Computed values

InAl2NP2 (P3m1) / DFT-r2SCAN / heat of formation -0.44 eV atom⁻¹